DFT results

r2SCAN on r2SCAN+rVV10 geometries predicts that the reaction B-N + H2 → B-H + H-N of one molecule with one B-N bond in amorphous sp²-bonded BN (at one 1.51 Å bond picked for a low transition state and for a low product, with the attacked B bonded to 3 N, and the leaving N to 3 B at angles of 105° and 135° to the bond) (remark: barely checked against measurements; the glass is a bond-switching model; probably about 0.2 eV too low, to judge by coupled cluster on molecules; the highest of 3 saddles) has a TS energy (relative to the isolated molecule and bare glass) of 1.21 eV and an activation energy relative to the molecule's lowest-energy state next to the bond of 1.00 eV.

rev-vdW-DF2//r2SCAN+rVV10 predicts that the reaction O-[C4H12NSi]* + AlMe2(OiPr) → O-AlMe(OiPr)* + [C4H12NSi]Me (AlMe2(OiPr) = isopropoxodimethylaluminium) at a full inhibitor layer of bis(dimethylamino)dimethylsilane (bound by SiMe2(NMe2)2 + H* → SiC4H12N* + C2H7N; 1.8 per nm²) on amorphous Al$_{2}$O$_{3}$ with 7.2 OH/nm² (1.11 nm² of surface per supercell) (remark: not checked against measurements; one patch of a glass that a learned potential made; the slab has a lower form) has a TS energy relative to separated reactants of 0.92 eV, a reaction barrier from the adsorbed state of 2.60 eV, a reaction energy before product desorption, relative to the separated reactants of -1.01 eV and a ΔE, separated reactants → separated products of 0.16 eV.

HSE06-D3(BJ)//r2SCAN+rVV10 predicts that the reaction O-[C3H9Si]* + Hf(NMe2)4 → O-Hf(NMe2)3* + [C3H9Si]NMe2 (Hf(NMe2)4 = tetrakis(dimethylamido)hafnium) at a full inhibitor layer of (diethylamino)trimethylsilane (bound by SiMe3(NEt2) + H* → SiC3H9* + C4H11N; 2.5 per nm²), less one molecule per cell, on amorphous HfO$_{2}$ with 6.7 OH/nm² (1.19 nm² of surface per supercell) (remark: not checked against measurements; an unconfirmed saddle; one patch of a glass that a learned potential made; other bonds change too) has a TS energy relative to separated reactants of 0.30 eV and a reaction barrier from the adsorbed state of 1.55 eV.

r2SCAN+rVV10 gives the reaction Hf(OiPr)4 → C12H27HfO4* + H* (by C-H scission; Hf(OiPr)4 = tetraisopropoxohafnium) at a full inhibitor layer of acetylacetone (enol) (bound by Hacac → C5H7O2* + ½ H2; 2.7 per nm²) on bare tungsten(110) (1.48 nm² of surface per supercell) (remark: not checked against measurements) a TS energy relative to separated reactants of 1.29 eV, a reaction barrier from the adsorbed state of 2.21 eV, a ΔE‡ shift of the TS level by the inhibitor (inhibited − uninhibited, best site on each) of 4.64 eV and a reaction energy before product desorption, relative to the separated reactants of 0.47 eV.

optB88-vdW//r2SCAN+rVV10 gives the reaction Ru(dmbd)(CO)3 → C9H9O3Ru* + H* (by C-H scission; Ru(dmbd)(CO)3 = tricarbonyl(2,3-dimethylbutadiene)ruthenium) at a full inhibitor layer of butanal (bound by butanal → C4H7O* + ½ H2; 3.8 per nm²), less one molecule per cell, on bare ruthenium(0001) (1.57 nm² of surface per supercell) (remark: not checked against measurements) a TS energy relative to separated reactants of -0.03 eV, a reaction barrier from the adsorbed state of 0.67 eV, a ΔE‡ shift of the TS level by the inhibitor (inhibited − uninhibited, best site on each) of 2.84 eV and a reaction energy before product desorption, relative to the separated reactants of -0.73 eV.

r2SCAN+rVV10 predicts that the reaction N-H* + WF6 → N-WF5* + HF at a full inhibitor layer of acetylacetone (enol) (bound by Hacac + NH2* → C5H7O2* + NH3; 3.4 per nm²), less one molecule per cell, on amorphous Si$_{3}$N$_{4}$ with 4.3 NH$_{2}$ and 4.3 NH per 100 Å² of surface (1.16 nm² of surface per supercell) (remark: not checked against measurements; from a constrained structure, not a true saddle; its edge-sharing tetrahedra may be unusually reactive; one patch of a glass that a learned potential made; the slab has a lower form) has a TS energy relative to separated reactants of 0.93 eV, a reaction barrier from the adsorbed state of 1.40 eV and a ΔE‡ shift of the TS level by the inhibitor (inhibited − uninhibited, best site on each) of 1.37 eV.

rev-vdW-DF2//r2SCAN+rVV10 predicts that the reaction SiH2(NEt2)2 → C8H21N2Si* + H* (by C-H scission; SiH2(NEt2)2 = bis(diethylamino)silane) at a full inhibitor layer of butanethiol (bound by BuSH → C4H9S* + ½ H2; 5.9 per nm²), less one molecule per cell, on bare molybdenum(110) (1.54 nm² of surface per supercell) (remark: not checked against measurements; an unconfirmed saddle) has a TS energy relative to separated reactants of 1.27 eV, a reaction barrier from the adsorbed state of 1.76 eV and a ΔE‡ shift of the TS level by the inhibitor (inhibited − uninhibited, best site on each) of 3.84 eV.

rev-vdW-DF2//r2SCAN+rVV10 gives the reaction O-H* + Ru(EtCp)2 → O-Ru(EtCp)* + EtCpH (Ru(EtCp)2 = bis(ethylcyclopentadienyl)ruthenium) at a full inhibitor layer of aniline (bound by aniline + OH* → C6H6N* + H2O; 2.7 per nm²) on amorphous TiO$_{2}$ with 4.1 OH/nm² (1.46 nm² of surface per supercell) (remark: not checked against measurements; one patch of a glass that a learned potential made) a TS energy relative to separated reactants of 1.56 eV, a reaction barrier from the adsorbed state of 2.58 eV, a ΔE‡ shift of the TS level by the inhibitor (inhibited − uninhibited, best site on each) of 1.11 eV, a reaction energy before product desorption, relative to the separated reactants of 0.59 eV and a ΔE, separated reactants → separated products of 1.78 eV.

r2SCAN+rVV10 predicts that the reaction [C4H9S]* + WCl5 → Cl* + [C4H9S]WCl4 at a full inhibitor layer of butanethiol (bound by BuSH → C4H9S* + ½ H2; 5.6 per nm²) on TiN(100) (clean surface) (1.78 nm² of surface per supercell) (remark: not checked against measurements; from a constrained structure, not a true saddle; other bonds change too; the reference layer relaxed to a lower form; the top may be a constrained point on the way into the layer) has a TS energy relative to separated reactants of 1.93 eV.

HSE06-D3(BJ)//r2SCAN+rVV10 gives the reaction SiMe3(NMe2) → SiMe3* + NMe2* (opening one of the surface's Si-O bonds; SiMe3(NMe2) = (dimethylamino)trimethylsilane) on (101) surface of α-cristobalite SiO$_{2}$ at a coverage of 4.9 OCH$_{3}$ nm⁻² (1.63 nm² of surface per supercell) (remark: r2SCAN+rVV10 missed its lab check on barriers; a lower path may exist) a TS energy relative to separated reactants of 2.80 eV.

HSE06-D3(BJ)//r2SCAN+rVV10 predicts that the reaction O-H* + HfCpCl3 → O-Hf(C5H5)Cl2* + HCl (HfCpCl3 = trichloro(cyclopentadienyl)hafnium) on Cu$_{2}$O(100) with a bridging OH density of 5.6 nm⁻², as a model of the native oxide on Cu (1.43 nm² of surface per supercell) (remark: r2SCAN+rVV10 missed its lab check on barriers) has a TS energy relative to separated reactants of -0.88 eV.

r2SCAN on r2SCAN+rVV10 geometries gives the reaction Si-O + H2 → Si-H + H-O of one molecule with one Si-O bond in methylated silica glass (SiCOH) with three Si atoms for every two methyl groups (simulation cell Si$_{27}$C$_{18}$O$_{45}$H$_{54}$) (scission of a representative 1.64 Å bond, with 3 O and 1 C around the attacked silicon and 2 Si subtending 134° at the leaving oxygen) (remark: barely checked against measurements; the glass is a bond-switching model; probably about 0.2 eV too low, to judge by coupled cluster on molecules) a TS energy (relative to the isolated molecule and bare glass) of 2.82 eV and an activation energy relative to the molecule's lowest-energy state next to the bond of 2.83 eV.

r2SCAN+rVV10 gives the reaction O-H* + MoCl5 → O-MoCl4* + HCl on hydroxylated monoclinic ZrO2(-111), with 4.5 bridging OH per nm² (1.33 nm² cell) (remark: this method missed its lab check on barriers; a lower path may exist) a TS energy relative to separated reactants of -2.09 eV.

rev-vdW-DF2//r2SCAN+rVV10 gives the reaction HfCl4 → HfCl3* + Cl* at a full inhibitor layer of pyrrole (bound by pyrrole → C4H4N* + ½ H2; 4.0 per nm²) on bare copper(111) (1.48 nm² of surface per supercell) (remark: not checked against measurements; an unconfirmed saddle; the inhibitors move aside, over an unknown barrier) a TS energy relative to separated reactants of -0.50 eV, a reaction barrier from the adsorbed state of 0.41 eV and a ΔE‡ shift of the TS level by the inhibitor (inhibited − uninhibited, best site on each) of 0.14 eV.

PBE0-D3(BJ) on r2SCAN+rVV10 geometries predicts that the reaction Si-O + NH3 → Si-NH2 + H-O of one molecule with one Si-O bond in glassy phosphosilicate network of composition Si$_{32}$P$_{4}$O$_{74}$ with 0.125 P atoms per Si (at one 1.63 Å bond picked for a low transition state and for a low product, with the attacked Si bonded to 4 O, and the leaving O to 1 P and 1 Si at an angle of 155° to the bond) (remark: barely checked against measurements; the glass is a bond-switching model; probably about 0.2 eV too low, to judge by coupled cluster on molecules; a higher saddle may lie on the way) has a TS energy (relative to the isolated molecule and bare glass) of 0.35 eV and an activation energy relative to the molecule's lowest-energy state next to the bond of 1.07 eV.